crystal & space group & system & theory & result \\
\hline
LiRh$_{6}$Si$_{4}$ & P$\bar{6}$m2, #187 & - & PET-MAD-S 1.6 (machine-learned potential) & lowest q = 0 optical phonon frequency ν$_{opt}$ (minus sign if imaginary) 113.9 cm⁻¹ \\
Ag$_{2}$HgSiSe$_{4}$ & I$\bar{4}$2m, #121 & - & PBEsol & lowest q = 0 optical phonon frequency ν$_{opt}$ (minus sign if imaginary) 18.14 cm⁻¹ \\
LiCdIrH$_{6}$ & F$\bar{4}$3m, #216 & - & r²SCAN & lowest q = 0 optical phonon frequency ν$_{opt}$ (minus sign if imaginary) -247.5 cm⁻¹ \\
Al$_{2}$GeS & I$\bar{4}$2d, #122 & -1.5% biaxial strain in the (110) plane & r²SCAN & lowest q = 0 optical phonon frequency ν$_{opt}$ (minus sign if imaginary) 101.0 cm⁻¹ \\
Cs$_{2}$GeCl$_{5}$I & I4mm, #107 & - & BEEF-vdW & lowest q = 0 optical phonon frequency ν$_{opt}$ (minus sign if imaginary) 35.37 cm⁻¹ \\
MgCu$_{2}$SnTe$_{4}$ & I$\bar{4}$2m, #121 & - & PET-OMat-S (machine-learned potential) & lowest q = 0 optical phonon frequency ν$_{opt}$ (minus sign if imaginary) 43.21 cm⁻¹ \\
CsClF6 & R-3 & - & PBEsol & lowest q = 0 optical phonon frequency ν$_{opt}$ (minus sign if imaginary) 36.28 cm⁻¹; mean high-frequency relative permittivity 2.424; direction-averaged n(0) 1.557; double refraction (n$_{e}$ − n$_{o}$) 0.021 \\
TiNH & F$\bar{4}$3m, #216 & +1.5% shear strain between [001] and [110] & HSE03 & lowest q = 0 optical phonon frequency ν$_{opt}$ (minus sign if imaginary) 176.4 cm⁻¹ \\
YPt$_{2}$Cu & P4/mmm, #123 & on the lattice of YPt2Pd & HSE06 & lowest q = 0 optical phonon frequency ν$_{opt}$ (minus sign if imaginary) 51.47 cm⁻¹ \\
Sn$_{5}$Ge$_{4}$Si & Imm2, #44 & - & GFN1-xTB (tight binding) & lowest q = 0 optical phonon frequency ν$_{opt}$ (minus sign if imaginary) 16.77 cm⁻¹ \\
Pd2PtCu & P4/mmm & - & SevenNet-0 (machine-learned potential) & lowest q = 0 optical phonon frequency ν$_{opt}$ (minus sign if imaginary) 76.37 cm⁻¹ \\
Ti$_{4}$N$_{3}$ & Cmmm, #65 & - & HSE06 & lowest q = 0 optical phonon frequency ν$_{opt}$ (minus sign if imaginary) 223.1 cm⁻¹ \\
Na2ZnSiTe4 & I-4 & - & r²SCAN & lowest q = 0 optical phonon frequency ν$_{opt}$ (minus sign if imaginary) 34.68 cm⁻¹ \\
MgZnGeS$_{4}$ & I$\bar{4}$, #82 & -2.4% uniaxial strain along [110] & PBEsol & lowest q = 0 optical phonon frequency ν$_{opt}$ (minus sign if imaginary) 98.80 cm⁻¹; mean high-frequency relative permittivity 5.867; direction-averaged n(0) 2.422 \\
TaNb & Fd$\bar{3}$m, #227 & - & AM05 & lowest q = 0 optical phonon frequency ν$_{opt}$ (minus sign if imaginary) 147.1 cm⁻¹ \\
TiPtPd$_{2}$ & P4/mmm, #123 & - & HSE06 & lowest q = 0 optical phonon frequency ν$_{opt}$ (minus sign if imaginary) 118.1 cm⁻¹ \\
TiVZn4 & P4/mmm & - & PBEsol & lowest q = 0 optical phonon frequency ν$_{opt}$ (minus sign if imaginary) 100.4 cm⁻¹; phonon contribution to the basal-plane electrical resistivity at 300 K 13.14 uOhm cm; phonon-limited resistivity along the c axis at 300 K 26.46 uOhm cm; electron-phonon coupling parameter 0.306; electron mean free path (EMFP) at 300 K 7.650 nm \\
BiSI & C2/m, #12 & - & rVV10 & lowest q = 0 optical phonon frequency ν$_{opt}$ (minus sign if imaginary) 36.20 cm⁻¹ \\
CoMoCu & P4/nmm, #129 & on the lattice of TiMoCu & HSE06 & lowest q = 0 optical phonon frequency ν$_{opt}$ (minus sign if imaginary) -160.7 cm⁻¹ \\
TiRhCuSn & F$\bar{4}$3m, #216 & - & r²SCAN & lowest q = 0 optical phonon frequency ν$_{opt}$ (minus sign if imaginary) 105.9 cm⁻¹ \\
VNb$_{2}$CN$_{2}$ & Amm2, #38 & - & PBEsol & lowest q = 0 optical phonon frequency ν$_{opt}$ (minus sign if imaginary) 226.1 cm⁻¹; electron-phonon coupling parameter 0.282; electron mean free path (EMFP) at 300 K 5.946 nm \\
GaCl$_{2}$I & P$\bar{1}$, #2 & at 0.5 GPa & r²SCAN+D3(BJ) & lowest q = 0 optical phonon frequency ν$_{opt}$ (minus sign if imaginary) 39.11 cm⁻¹ \\
Cu$_{2}$HgSnSe$_{2}$Te$_{2}$ & Fmm2, #42 & - & optB88-vdW & lowest q = 0 optical phonon frequency ν$_{opt}$ (minus sign if imaginary) 23.59 cm⁻¹ \\
LaInSe$_{2}$ & R3m, #160 & - & PBEsol & lowest q = 0 optical phonon frequency ν$_{opt}$ (minus sign if imaginary) 46.15 cm⁻¹ \\